First-principles data

(1̄11) facet of HfF₄, reaction Hf(CH3)* + F* + Al(CH3)3(g) → Hf(CH3)2* + AlF(CH3)2(g) at a top Hf atom (originally bonded to 6 F), 1.78 nm² cell by RPBE//r²SCAN+rVV10 (remark: not checked against measurements) -> reaction energy for uptake of the ligand 0.42 eV
GaF₃ in the amorphous phase, reaction Ga(NH3)* + NH3(g) → Ga(NH3)2* at a top Ga atom (originally bonded to 5 F), 1.39 nm² cell by r²SCAN+rVV10 (remark: not checked against measurements; one site of one small amorphous model) -> reaction energy for uptake of the ligand -1.91 eV
bare bixbyite Sc₂O₃(111) surface, reaction Sc(OCH3)* + CH3OH(g) → Sc(OCH3)2* + H* (on O) at a top Sc atom (originally bonded to 5 O), 1.67 nm² cell by r²SCAN+rVV10 (remark: not checked against measurements; a state may be metastable) -> reaction energy for uptake of the ligand -1.42 eV
HfOF₂ in the amorphous phase, reaction Hf(NMe2)3* + F* + HNMe2(g) → Hf(NMe2)4* + HF(g) at a top Hf atom (originally bonded to 6 F), 1.39 nm² cell by RPBE//r²SCAN+rVV10 (remark: not checked against measurements; one site of one small amorphous model) -> reaction energy for uptake of the ligand 2.01 eV
YF3(010) with one added YF3 unit, reaction Y(acac)* + F* + Hacac(g) → Y(acac)2* + HF(g) at the added Y atom (originally bonded to 6 F), 1.66 nm² cell by RPBE//r²SCAN+rVV10 (remark: not checked against measurements) -> reaction energy for uptake of the ligand 1.38 eV
β-ZrF4(100) with one added ZrF4 unit, reaction Zr(NH2)* + F* + NH3(g) → Zr(NH2)2* + HF(g) at the added Zr atom (originally bonded to 6 F), 1.54 nm² cell by r²SCAN+rVV10 (remark: not checked against measurements; a state may be metastable) -> reaction energy for uptake of the ligand 0.75 eV
MnCl2(10-14), reaction Mn(Me2amd)* + Cl* + H(Me2amd)(g) → Mn(Me2amd)2* + HCl(g) (Me2amd = N,N'-dimethylacetamidinate) at a top Mn atom (originally bonded to 5 Cl), 1.58 nm² cell by RPBE//r²SCAN+rVV10 (remark: not checked against measurements) -> reaction energy for uptake of the ligand 1.30 eV
pristine β-Ga₂O₃(010), reaction GaCl3* + NMe3(g) → GaCl3(NMe3)* at a top Ga atom (originally bonded to 3 O), 1.37 nm² cell by RPBE//r²SCAN+rVV10 (remark: not checked against measurements; a state may be metastable; the surface is metastable, as it has a lower form) -> reaction energy for uptake of the ligand 0.06 eV